DFT results

Calculations on Ba3O2(O2) (C2/m) with r2SCAN meta-GGA yield a volume of 19.4 Å³/atom. With r2SCAN meta-GGA, we obtain for Fe4Co8Al3P (P4/mmm) a volume of 11.3 Å³/atom. With r2SCAN meta-GGA, we obtain for Ba2CuTaTe5 (P-1) a volume of 34.4 Å³/atom. With r2SCAN meta-GGA, we obtain for KMo3Si2O9 (Ama2) a volume of 12.8 Å³/atom. Calculations on Ni2Be11 (I-43m) with r2SCAN meta-GGA yield a volume of 8.3 Å³/atom. Calculations on NbCr3C3 (R3m) with r2SCAN meta-GGA yield a volume of 10.6 Å³/atom. With r2SCAN+U, we obtain for NiPd2O3 (P1) a volume of 11.6 Å³/atom. Calculations on MgAuInSe2 (P-3m1) with r2SCAN+rVV10 yield a volume of 23.3 Å³/atom. With r2SCAN meta-GGA, we obtain for CuFeO(AsO4) (Pnma) a volume of 11.8 Å³/atom. Calculations on MgZr2SnO6 (P63/mcm) with r2SCAN+rVV10 yield a volume of 14.8 Å³/atom. Calculations on CrRuO5 (P-1) with r2SCAN+rVV10 yield a volume of 11.8 Å³/atom. With r2SCAN+rVV10, we obtain for Ag2CuO(SeO3) (P-1) a volume of 13.6 Å³/atom. Calculations on Ba9B60O20 (P21) with r2SCAN meta-GGA yield a volume of 10.0 Å³/atom. With r2SCAN+rVV10, we obtain for LiV3Te4 (P63/mmc) a volume of 22.4 Å³/atom. Calculations on TiSnWO7 (P21/c) with r2SCAN+rVV10 yield a volume of 11.3 Å³/atom. Calculations on GaCl2F (C2/m) with r2SCAN+rVV10 yield a volume of 20.6 Å³/atom.